{"compound": "K3Cu2O4", "space_group": "Cmcm", "method": "DFT-r2SCAN", "density ρ [g/cm³]": 3.49, "energy above the convex hull of competing phases [meV per atom]": 10, "atomization energy per atom [eV per atom]": 3.62}
{"compound": "monoclinic indium chromium chloride (InCrCl3)", "space_group": "C2/c", "method": "r²SCAN+U", "density ρ [g/cm³]": 3.63}
{"compound": "cubic MgZrF6", "method": "DFT-r2SCAN", "density ρ [g/cm³]": 3.00, "energy above the convex hull of competing phases [meV per atom]": -3, "atomization energy per atom [eV per atom]": 5.55}
{"compound": "Hf2ZrAu", "space_group": "P42/mmc", "method": "DFT-r2SCAN", "density ρ [g/cm³]": 13.14, "energy above the convex hull of competing phases [meV per atom]": 33, "atomization energy per atom [eV per atom]": 5.78, "density of states at the Fermi level [per eV per atom]": 0.89}
{"compound": "triclinic cesium magnesium tantalum oxide (CsMgTaO4)", "space_group": "P-1", "method": "DFT-r2SCAN", "density ρ [g/cm³]": 5.77, "energy above the convex hull of competing phases [meV per atom]": 42, "atomization energy per atom [eV per atom]": 5.95}
{"compound": "KAg(CN)2", "space_group": "P-31m", "method": "DFT-r2SCAN", "density ρ [g/cm³]": 2.45, "energy above the convex hull of competing phases [meV per atom]": 203, "atomization energy per atom [eV per atom]": 4.80, "measured": "KAg(CN)2 (P-31c): density = 2.36 g/cm³"}
{"compound": "triclinic HgB3O5", "space_group": "P-1", "method": "DFT-r2SCAN", "density ρ [g/cm³]": 4.66, "energy above the convex hull of competing phases [meV per atom]": 28, "atomization energy per atom [eV per atom]": 5.85}
{"compound": "CaFe3O4", "space_group": "P42/mmc", "method": "DFT-PBE", "density ρ [g/cm³]": 5.19, "energy above the convex hull of competing phases [meV per atom]": 106, "atomization energy per atom [eV per atom]": 5.12, "density of states at the Fermi level [per eV per atom]": 0.34}
{"compound": "orthorhombic cadmium manganese chloride (CdMnCl4)", "space_group": "Fdd2", "method": "r²SCAN+U", "density ρ [g/cm³]": 3.59, "energy above the convex hull of competing phases [meV per atom]": 21}
{"compound": "triclinic yttrium hafnium niobium oxide (YHfNbO6)", "space_group": "P-1", "method": "DFT-r2SCAN", "density ρ [g/cm³]": 6.93, "atomization energy per atom [eV per atom]": 7.32}
{"compound": "hexagonal calcium nickel boride (CaNi4B)", "space_group": "P6/mmm", "method": "DFT-PBE", "density ρ [g/cm³]": 6.28, "energy above the convex hull of competing phases [meV per atom]": -21, "atomization energy per atom [eV per atom]": 4.84, "density of states at the Fermi level [per eV per atom]": 0.54}
{"compound": "orthorhombic cesium sodium gallium phosphide (Cs2NaGaP2)", "space_group": "Ibam", "method": "r²SCAN+rVV10", "density ρ [g/cm³]": 4.07, "energy above the convex hull of competing phases [meV per atom]": -47, "atomization energy per atom [eV per atom]": 2.76, "measured": "Cs2NaGaP2 (phase not stated): density = 4.01 g/cm³ (orthorhombic, X-ray density)"}
{"compound": "orthorhombic dysprosium palladium silicide (Dy3Pd2Si3)", "space_group": "Cmcm", "method": "DFT-PBE", "density ρ [g/cm³]": 8.29, "energy above the convex hull of competing phases [meV per atom]": 7, "density of states at the Fermi level [per eV per atom]": 0.37}
{"compound": "orthorhombic bismuth cobalt oxide (BiCoO3)", "space_group": "Pnma", "method": "r²SCAN+U", "density ρ [g/cm³]": 8.90, "energy above the convex hull of competing phases [meV per atom]": 101}
{"compound": "monoclinic silver mercury chloride (Ag7Hg2Cl11)", "space_group": "C2/m", "method": "DFT-r2SCAN", "density ρ [g/cm³]": 5.45, "energy above the convex hull of competing phases [meV per atom]": 14, "atomization energy per atom [eV per atom]": 2.44}
{"compound": "rhombohedral hafnium zirconium nitride (Hf2Zr3N)", "space_group": "R-3m", "method": "DFT-r2SCAN", "density ρ [g/cm³]": 9.15, "energy above the convex hull of competing phases [meV per atom]": 81, "atomization energy per atom [eV per atom]": 6.39, "density of states at the Fermi level [per eV per atom]": 1.03}
{"compound": "monoclinic gallium iodide (GaI3)", "space_group": "C2/m", "method": "r²SCAN+D4", "density ρ [g/cm³]": 4.17, "energy above the convex hull of competing phases [meV per atom]": 13, "measured": "GaI3 (monoclinic, P21/c): density = 4.5 g/cm³ (298 K)"}
{"compound": "cubic barium iridium phosphide (BaIrP)", "space_group": "P213", "method": "DFT-r2SCAN", "density ρ [g/cm³]": 8.71, "energy above the convex hull of competing phases [meV per atom]": 19, "atomization energy per atom [eV per atom]": 5.27, "density of states at the Fermi level [per eV per atom]": 0.28}
{"compound": "tetragonal barium vanadium molybdenum oxide (Ba2VMoO6)", "space_group": "I4/mmm", "method": "r²SCAN+U", "density ρ [g/cm³]": 6.59, "energy above the convex hull of competing phases [meV per atom]": 43}
{"compound": "trigonal sodium titanium oxide (Na2TiO2)", "space_group": "P-3m1", "method": "DFT-r2SCAN", "density ρ [g/cm³]": 3.00, "atomization energy per atom [eV per atom]": 4.58, "density of states at the Fermi level [per eV per atom]": 0.336}
{"compound": "hexagonal sodium tin nitride (NaSnN)", "space_group": "P63mc", "method": "DFT-PBE", "density ρ [g/cm³]": 4.73, "energy above the convex hull of competing phases [meV per atom]": 95, "atomization energy per atom [eV per atom]": 3.23}
{"compound": "monoclinic CsBiP2O7", "space_group": "Cm", "method": "DFT-r2SCAN", "density ρ [g/cm³]": 4.38, "energy above the convex hull of competing phases [meV per atom]": 52, "atomization energy per atom [eV per atom]": 4.89}
{"compound": "orthorhombic potassium gold sulfide (KAuS)", "space_group": "Cmcm", "method": "r²SCAN+rVV10", "density ρ [g/cm³]": 5.65, "atomization energy per atom [eV per atom]": 3.45}
{"compound": "monoclinic Zr2Te3I", "space_group": "P21/m", "method": "r²SCAN+rVV10", "density ρ [g/cm³]": 6.07, "energy above the convex hull of competing phases [meV per atom]": 20, "atomization energy per atom [eV per atom]": 4.54, "density of states at the Fermi level [per eV per atom]": 0.47}